We ran LAK on CrMoNi8 (P4/m) (remark: doubtful: it includes the strain energy of another functional's geometry) and found that its ΔE_mix vs. I4/m MoNi4 and I4/m CrNi4 is 4.573 meV/atom.